InAlAsSb (Pmm2, orthorhombic) (P = 2 GPa) was studied in M06-SX, where its calculated smallest direct gap equals 1.028 eV.
the barium calcium gold arsenide BaCaAuAs (F-43m, cubic) (in the unit cell of BaCaAuSb) was studied in PBEsol0, where its calculated smallest direct gap equals 1.693 eV.
Within r²SCAN, the lanthanum scandium gallium nitride LaSc2Ga2N5 (R-3m, rhombohedral) (in the unit cell of YSc2Ga2N5) is found to have a calculated smallest direct gap of 0.927 eV.
W3MoSe2Te6 (P3m1, trigonal) (uniaxial strain ∥ [1-100]: +1.2%) was studied in r2SCANh, where its calculated smallest direct gap equals 0.575 eV.